At the N12 level, BaSr2As2 in P-3m1 (remark: doubtful: the cell and its end members may not have kept one structure) shows an energy of mixing ΔE_mix (reference states: Sr3As2 and Ba3As2, both in space group P-3m1) of -17.03 meV per atom.